Calculated properties

When Hf4Zn2In5 in P2/m is calculated with DFT-r2SCAN (remark: metallic, and in good metals electrons carry most of the heat), the ratio of bulk to shear moduli (K/G) is 1.70, the longitudinal wave speed c<sub>L</sub> is 4.17 km/s, the transverse acoustic velocity is 2.40 km/s, the average speed of sound is 2.66 km/s, the Θ<sub>D</sub> is 290 K and the minimum lattice thermal conductivity is 0.67 W/(m·K).

When Ga<sub>2</sub>FeSe<sub>4</sub> in P-42m is calculated with DFT-r2SCAN, the ratio of bulk to shear moduli (K/G) is 1.79, the longitudinal wave speed c<sub>L</sub> is 4.06 km/s, the transverse acoustic velocity is 2.30 km/s, the average speed of sound is 2.55 km/s, the Θ<sub>D</sub> is 263 K and the minimum lattice thermal conductivity is 0.57 W/(m·K).

When La6C2NF3 in C2/m is calculated with DFT-r2SCAN (remark: metallic, and in good metals electrons carry most of the heat), the ratio of bulk to shear moduli (K/G) is 1.89, the longitudinal wave speed c<sub>L</sub> is 4.60 km/s, the transverse acoustic velocity is 2.56 km/s, the average speed of sound is 2.85 km/s, the Θ<sub>D</sub> is 317 K and the minimum lattice thermal conductivity is 0.76 W/(m·K).

When Ga<sub>2</sub>Cr in P4/mmm is calculated with DFT-r2SCAN (remark: metallic, and in good metals electrons carry most of the heat), the ratio of bulk to shear moduli (K/G) is 1.39, the longitudinal wave speed c<sub>L</sub> is 4.82 km/s, the transverse acoustic velocity is 2.92 km/s, the average speed of sound is 3.23 km/s, the Θ<sub>D</sub> is 373 K and the minimum lattice thermal conductivity is 0.89 W/(m·K).

When Ba5In4Te4Se7 in Imm2 is calculated with r²SCAN+rVV10, the ratio of bulk to shear moduli (K/G) is 2.34, the longitudinal wave speed c<sub>L</sub> is 3.11 km/s, the transverse acoustic velocity is 1.63 km/s, the average speed of sound is 1.82 km/s, the Θ<sub>D</sub> is 167 K and the minimum lattice thermal conductivity is 0.34 W/(m·K).

When CaH<sub>6</sub>S<sub>4</sub>O<sub>16</sub> in P-1 is calculated with r²SCAN+rVV10, the ratio of bulk to shear moduli (K/G) is 1.87, the longitudinal wave speed c<sub>L</sub> is 3.78 km/s, the transverse acoustic velocity is 2.11 km/s, the average speed of sound is 2.35 km/s, the Θ<sub>D</sub> is 308 K and the minimum lattice thermal conductivity is 0.86 W/(m·K).

We ran DFT-r2SCAN on aluminate sodalite Al<sub>6</sub>Ca<sub>4</sub>O<sub>12</sub>S and found that its ratio of bulk to shear moduli (K/G) is 3.03, its longitudinal wave speed c<sub>L</sub> is 7.46 km/s, its transverse acoustic velocity is 3.57 km/s, its average speed of sound is 4.01 km/s, its Θ<sub>D</sub> is 475 K and its minimum lattice thermal conductivity is 1.3 W/(m·K).

We ran DFT-r2SCAN on AlFeMn<sub>2</sub> in Pmmm (remark: metallic, and in good metals electrons carry most of the heat) and found that its ratio of bulk to shear moduli (K/G) is 1.52, its longitudinal wave speed c<sub>L</sub> is 5.48 km/s, its transverse acoustic velocity is 3.25 km/s, its average speed of sound is 3.59 km/s, its Θ<sub>D</sub> is 452 K and its minimum lattice thermal conductivity is 1.2 W/(m·K).

When Bi<sub>5</sub>Se<sub>8</sub> in F-43m is calculated with r²SCAN+rVV10 (remark: metallic, and in good metals electrons carry most of the heat), the ratio of bulk to shear moduli (K/G) is 7.12, the longitudinal wave speed c<sub>L</sub> is 2.39 km/s, the transverse acoustic velocity is 0.82 km/s, the average speed of sound is 0.93 km/s, the Θ<sub>D</sub> is 87 K and the minimum lattice thermal conductivity is 0.22 W/(m·K).

When AlPdAu<sub>2</sub> in Fmmm is calculated with DFT-r2SCAN (remark: metallic, and in good metals electrons carry most of the heat), the ratio of bulk to shear moduli (K/G) is 4.46, the longitudinal wave speed c<sub>L</sub> is 3.79 km/s, the transverse acoustic velocity is 1.57 km/s, the average speed of sound is 1.78 km/s, the Θ<sub>D</sub> is 210 K and the minimum lattice thermal conductivity is 0.61 W/(m·K).

We ran DFT-r2SCAN on NiFeY<sub>2</sub>C in P4/mmm (remark: metallic, and in good metals electrons carry most of the heat) and found that its ratio of bulk to shear moduli (K/G) is 1.76, its longitudinal wave speed c<sub>L</sub> is 5.62 km/s, its transverse acoustic velocity is 3.19 km/s, its average speed of sound is 3.55 km/s, its Θ<sub>D</sub> is 406 K and its minimum lattice thermal conductivity is 0.99 W/(m·K).

When Zr2Ni3Al in P63/mmc is calculated with DFT-r2SCAN (remark: metallic, and in good metals electrons carry most of the heat), the ratio of bulk to shear moduli (K/G) is 2.14, the longitudinal wave speed c<sub>L</sub> is 5.92 km/s, the transverse acoustic velocity is 3.18 km/s, the average speed of sound is 3.55 km/s, the Θ<sub>D</sub> is 433 K and the minimum lattice thermal conductivity is 1.1 W/(m·K).

When Zn<sub>2</sub>Hf<sub>4</sub>CN in P-3m1 is calculated with DFT-r2SCAN (remark: metallic, and in good metals electrons carry most of the heat), the ratio of bulk to shear moduli (K/G) is 1.69, the longitudinal wave speed c<sub>L</sub> is 4.74 km/s, the transverse acoustic velocity is 2.73 km/s, the average speed of sound is 3.03 km/s, the Θ<sub>D</sub> is 359 K and the minimum lattice thermal conductivity is 0.90 W/(m·K).

We ran DFT-r2SCAN on Zn<sub>2</sub>Au<sub>2</sub>AgCu<sub>2</sub> in C2/m (remark: metallic, and in good metals electrons carry most of the heat) and found that its ratio of bulk to shear moduli (K/G) is 4.30, its longitudinal wave speed c<sub>L</sub> is 3.74 km/s, its transverse acoustic velocity is 1.58 km/s, its average speed of sound is 1.78 km/s, its Θ<sub>D</sub> is 216 K and its minimum lattice thermal conductivity is 0.64 W/(m·K).

When AlRu<sub>2</sub>Ge in P4/mmm is calculated with DFT-r2SCAN (remark: metallic, and in good metals electrons carry most of the heat), the ratio of bulk to shear moduli (K/G) is 1.99, the longitudinal wave speed c<sub>L</sub> is 6.45 km/s, the transverse acoustic velocity is 3.54 km/s, the average speed of sound is 3.94 km/s, the Θ<sub>D</sub> is 496 K and the minimum lattice thermal conductivity is 1.3 W/(m·K).

When Pd<sub>4</sub>Mg<sub>8</sub>Sr in I4/mmm is calculated with DFT-r2SCAN (remark: metallic, and in good metals electrons carry most of the heat), the ratio of bulk to shear moduli (K/G) is 2.68, the longitudinal wave speed c<sub>L</sub> is 4.65 km/s, the transverse acoustic velocity is 2.32 km/s, the average speed of sound is 2.60 km/s, the Θ<sub>D</sub> is 287 K and the minimum lattice thermal conductivity is 0.71 W/(m·K).

When ErPd₂Ge in Pnma is calculated with DFT-r2SCAN (remark: metallic, and in good metals electrons carry most of the heat), the ratio of bulk to shear moduli (K/G) is 2.75, the longitudinal wave speed c<sub>L</sub> is 4.32 km/s, the transverse acoustic velocity is 2.14 km/s, the average speed of sound is 2.40 km/s, the Θ<sub>D</sub> is 273 K and the minimum lattice thermal conductivity is 0.70 W/(m·K).

We ran r²SCAN+rVV10 on monoclinic As<sub>2</sub>Se<sub>3</sub> in P2<sub>1</sub>/c and found that its ratio of bulk to shear moduli (K/G) is 1.53, its longitudinal wave speed c<sub>L</sub> is 2.80 km/s, its transverse acoustic velocity is 1.65 km/s, its average speed of sound is 1.83 km/s, its Θ<sub>D</sub> is 184 K and its minimum lattice thermal conductivity is 0.39 W/(m·K). Experiment gives As2Se3 (amorphous) a longitudinal speed of sound of 2.25 km/s, a transverse speed of sound of 1.29 km/s (290 K) and a Debye temperature of 350 K (calorimetric, glass, from Cp-T curves up to Tg, ±50 K, heat capacity curves).

When ZnNi<sub>3</sub>Sc<sub>2</sub> in P6<sub>3</sub>/mmc is calculated with DFT-r2SCAN (remark: metallic, and in good metals electrons carry most of the heat), the ratio of bulk to shear moduli (K/G) is 2.39, the longitudinal wave speed c<sub>L</sub> is 5.73 km/s, the transverse acoustic velocity is 2.97 km/s, the average speed of sound is 3.32 km/s, the Θ<sub>D</sub> is 410 K and the minimum lattice thermal conductivity is 1.1 W/(m·K).

When VCo3 in Pm-3m is calculated with DFT-r2SCAN (remark: metallic, and in good metals electrons carry most of the heat), the ratio of bulk to shear moduli (K/G) is 1.95, the longitudinal wave speed c<sub>L</sub> is 6.56 km/s, the transverse acoustic velocity is 3.62 km/s, the average speed of sound is 4.04 km/s, the Θ<sub>D</sub> is 543 K and the minimum lattice thermal conductivity is 1.6 W/(m·K).

When C<sub>6</sub>H<sub>12</sub>N<sub>2</sub>O<sub>4</sub>Pd in P-1 is calculated with r²SCAN+rVV10, the ratio of bulk to shear moduli (K/G) is 2.65, the longitudinal wave speed c<sub>L</sub> is 3.49 km/s, the transverse acoustic velocity is 1.75 km/s, the average speed of sound is 1.96 km/s, the Θ<sub>D</sub> is 288 K and the minimum lattice thermal conductivity is 0.95 W/(m·K).

When Sc<sub>6</sub>AsP<sub>2</sub>S<sub>3</sub> in C2/m is calculated with DFT-r2SCAN (remark: metallic, and in good metals electrons carry most of the heat), the ratio of bulk to shear moduli (K/G) is 1.44, the longitudinal wave speed c<sub>L</sub> is 7.15 km/s, the transverse acoustic velocity is 4.29 km/s, the average speed of sound is 4.75 km/s, the Θ<sub>D</sub> is 534 K and the minimum lattice thermal conductivity is 1.2 W/(m·K).

We ran DFT-r2SCAN on YPd6O8 in Fm-3m (remark: metallic, and in good metals electrons carry most of the heat) and found that its ratio of bulk to shear moduli (K/G) is 4.68, its longitudinal wave speed c<sub>L</sub> is 5.60 km/s, its transverse acoustic velocity is 2.28 km/s, its average speed of sound is 2.58 km/s, its Θ<sub>D</sub> is 314 K and its minimum lattice thermal conductivity is 0.94 W/(m·K).

We ran DFT-r2SCAN on Ca3Mn2Cu2P4 in P-3m1 and found that its ratio of bulk to shear moduli (K/G) is 1.40, its longitudinal wave speed c<sub>L</sub> is 6.11 km/s, its transverse acoustic velocity is 3.69 km/s, its average speed of sound is 4.08 km/s, its Θ<sub>D</sub> is 457 K and its minimum lattice thermal conductivity is 1.1 W/(m·K).

When InY<sub>8</sub>Sb<sub>3</sub>Te<sub>4</sub> in R-3m is calculated with r²SCAN+rVV10 (remark: metallic, and in good metals electrons carry most of the heat), the ratio of bulk to shear moduli (K/G) is 1.67, the longitudinal wave speed c<sub>L</sub> is 4.32 km/s, the transverse acoustic velocity is 2.49 km/s, the average speed of sound is 2.77 km/s, the Θ<sub>D</sub> is 267 K and the minimum lattice thermal conductivity is 0.54 W/(m·K).

When beta′-MoO<sub>3</sub> is calculated with DFT-r2SCAN, the ratio of bulk to shear moduli (K/G) is 0.80, the longitudinal wave speed c<sub>L</sub> is 4.50 km/s, the transverse acoustic velocity is 3.08 km/s, the average speed of sound is 3.35 km/s, the Θ<sub>D</sub> is 420 K and the minimum lattice thermal conductivity is 1.1 W/(m·K). Experiment gives MoO3 (Pnma) a Debye temperature of 340 K (calorimetric, specific heat).

When CoCu<sub>4</sub>Ge<sub>2</sub>S<sub>7</sub> in C2 is calculated with DFT-r2SCAN, the ratio of bulk to shear moduli (K/G) is 2.19, the longitudinal wave speed c<sub>L</sub> is 5.48 km/s, the transverse acoustic velocity is 2.92 km/s, the average speed of sound is 3.26 km/s, the Θ<sub>D</sub> is 369 K and the minimum lattice thermal conductivity is 0.91 W/(m·K).

When VRb<sub>3</sub>O<sub>3</sub>S in P2<sub>1</sub>/m is calculated with DFT-r2SCAN, the ratio of bulk to shear moduli (K/G) is 1.73, the longitudinal wave speed c<sub>L</sub> is 3.55 km/s, the transverse acoustic velocity is 2.03 km/s, the average speed of sound is 2.25 km/s, the Θ<sub>D</sub> is 236 K and the minimum lattice thermal conductivity is 0.52 W/(m·K).

When CoCN<sub>2</sub> in P6<sub>3</sub>/mmc is calculated with DFT-r2SCAN, the ratio of bulk to shear moduli (K/G) is 3.16, the longitudinal wave speed c<sub>L</sub> is 6.61 km/s, the transverse acoustic velocity is 3.12 km/s, the average speed of sound is 3.51 km/s, the Θ<sub>D</sub> is 482 K and the minimum lattice thermal conductivity is 1.5 W/(m·K).

When SnPd<sub>4</sub>Mg<sub>3</sub> in I4/mmm is calculated with DFT-r2SCAN (remark: metallic, and in good metals electrons carry most of the heat), the ratio of bulk to shear moduli (K/G) is 3.29, the longitudinal wave speed c<sub>L</sub> is 4.49 km/s, the transverse acoustic velocity is 2.09 km/s, the average speed of sound is 2.35 km/s, the Θ<sub>D</sub> is 276 K and the minimum lattice thermal conductivity is 0.75 W/(m·K).

When C10H22O4 in P21/c is calculated with r²SCAN+rVV10, the ratio of bulk to shear moduli (K/G) is 2.06, the longitudinal wave speed c<sub>L</sub> is 4.68 km/s, the transverse acoustic velocity is 2.54 km/s, the average speed of sound is 2.84 km/s, the Θ<sub>D</sub> is 434 K and the minimum lattice thermal conductivity is 1.4 W/(m·K).

We ran DFT-r2SCAN on TiRhSr<sub>3</sub>O<sub>7</sub> in I4mm (remark: metallic, and in good metals electrons carry most of the heat) and found that its ratio of bulk to shear moduli (K/G) is 1.84, its longitudinal wave speed c<sub>L</sub> is 6.86 km/s, its transverse acoustic velocity is 3.85 km/s, its average speed of sound is 4.28 km/s, its Θ<sub>D</sub> is 543 K and its minimum lattice thermal conductivity is 1.5 W/(m·K).